{"formula": "amorphous Si3N4 with F and NH surface densities of 4.3 and 4.3 nm⁻², respectively", "case": "butanethiol adsorbed, 1.16 nm² supercell", "xc": "r2SCAN+rVV10", "remark": "one patch of a glass that a learned potential made; the slab has a lower form", "Δμ per cell on adsorption (positive for positive end outward) [e Å]": 0.18, "ZPE correction to E_ads [eV]": 0.03, "harmonic adsorption entropy at 250 °C and 1 bar [J/(mol K)]": -164}